TiSiO4 (C2, No. 5) (under uniaxial strain of +3% in the [001] direction) was studied in r2SCAN, where its average volume per atom equals 18.6 Å^3/atom. SnAlS2F (P4/mmm, No. 123) was studied in PET-MAD-S 1.6 (machine-learned potential), where its average volume per atom equals 17.1 Å^3/atom. InNO4 (P3221, No. 154) (under uniaxial strain of -3% in the [11-20] direction) was studied in PBE, where its average volume per atom equals 10.3 Å^3/atom. InGaAlN3 (Cm, No. 8) was studied in r2SCAN, where its average volume per atom equals 12.3 Å^3/atom.